Computed values

TaMoIr2 (I-4m2) by HSE12s -> density of states within about 0.2 eV of the Fermi level 0.674 states/eV per atom, mean Fermi velocity 4.598 10⁵ m/s
Mn2FeSn (F-43m) by r²SCAN+rVV10 -> density of states within about 0.2 eV of the Fermi level 1.045 states/eV per atom, mean Fermi velocity 2.676 10⁵ m/s, spin polarisation near the Fermi level -60.12 %, largest spin moment on one atom 3.624 μB
VNi6Bi (P4/mmm) by WC (remark: doubtful: the average over energy may be far from the value at the Fermi level itself, and can even change the other way) -> density of states within about 0.2 eV of the Fermi level 0.832 states/eV per atom
Pt4NbW3 (I4/mmm) by GGA-PBEsol (remark: doubtful) -> density of states within about 0.2 eV of the Fermi level 0.692 states/eV per atom
CaMgZnAl (F-43m), external pressure of 4.5 GPa by GGA-PBEsol -> density of states within about 0.2 eV of the Fermi level 0.287 states/eV per atom, mean Fermi velocity 9.354 10⁵ m/s
Mg2Zn3Al (R-3m), biaxial ε∥ = +1.6%, (0001) plane by AM05 -> density of states within about 0.2 eV of the Fermi level 0.336 states/eV per atom
HfPdAgSn (F-43m), at the lattice parameters of HfPdAgAl by r²SCAN -> density of states within about 0.2 eV of the Fermi level 0.305 states/eV per atom, mean Fermi velocity 7.579 10⁵ m/s
3R-NbSe2 (R3m), -1% uniaxial strain along [11-20] by optB88-vdW -> density of states within about 0.2 eV of the Fermi level 0.974 states/eV per atom, mean Fermi velocity 2.212 10⁵ m/s, energy relative to the unstrained cell 0.832 meV/atom, uniaxial stress, positive in tension -1.241 GPa
LaRh2B2O (I4/mmm) by GGA-PBEsol -> density of states within about 0.2 eV of the Fermi level 0.359 states/eV per atom
PdZn3N (Pm-3m), at the lattice parameters of PdCu3N by HSE -> density of states within about 0.2 eV of the Fermi level 0.278 states/eV per atom
HfNiAl5 (P4/mmm) by GGA-PBEsol -> density of states within about 0.2 eV of the Fermi level 0.356 states/eV per atom, shear modulus (Hill average) 65.39 GPa, Young's modulus (Hill average) 165.2 GPa, elastic constant C11 227.4 GPa, elastic constant C12 38.88 GPa, elastic constant C13 76.22 GPa
HfNbCN (R3m) by LDA -> density of states within about 0.2 eV of the Fermi level 0.327 states/eV per atom, mean Fermi velocity 6.832 10⁵ m/s, Drude plasma energy (mean over directions) 6.443 eV, Drude plasma energy (in the basal plane) 7.017 eV, Drude plasma energy (along c) 5.106 eV, resistivity times mean free path, ρλ (mean over directions) 9.053 10⁻¹⁶ Ω m²
Pd2Cd5Au (Cmmm) by GGA-PBEsol -> density of states within about 0.2 eV of the Fermi level 0.331 states/eV per atom
Nb2Co (I4/mcm) by BLYP -> density of states within about 0.2 eV of the Fermi level 0.987 states/eV per atom
Sb3GaN2As2 (Amm2), at the lattice parameters of In3GaN2As2 by r²SCAN+rVV10 -> density of states within about 0.2 eV of the Fermi level 0.401 states/eV per atom
Ag2Ga5Al (I4/mmm) by r²SCAN+SOC -> density of states within about 0.2 eV of the Fermi level 0.387 states/eV per atom